rev-vdW-DF2 run on tetragonal zirconium silicon telluride (ZrSiTe) (P4/nmm, No. 129) (remark: doubtful) finished: mean density of states in a window of roughly ±0.2 eV centred on E_F = 0.194 states/eV per atom